First-principles data

DFT (r2SCAN) run on SrLaZn4 (P6/mmm) finished: reflectance (450 nm) = 54 %, reflectance (550 nm) = 56 %, reflectance (633 nm) = 57 %, reflectance (650 nm) = 56 %